{"compound": "monoclinic ScAlNa2TeSe3", "space_group": "C2/m", "method": "PET-OMat-S (machine-learned potential)", "E_form [eV atom⁻¹]": -1.15}
{"compound": "YTiCu5Pd", "space_group": "Pmm2", "method": "SevenNet-l3i5 (machine-learned potential)", "E_form [eV atom⁻¹]": -0.27}
{"compound": "rhombohedral AuNiPd2(11-20) slab", "space_group": "R-3m", "system": "9.6-Å-thick slab", "method": "HISS", "remark": "doubtful: it includes the strain energy of another functional's geometry", "specific surface energy [J/m²]": 1.50}
{"compound": "hexagonal ZnAgHf(10-10) slab", "space_group": "P-62m", "system": "13.4-Å-thick slab", "method": "PBEsol", "E_vac − E_F [eV]": 4.22}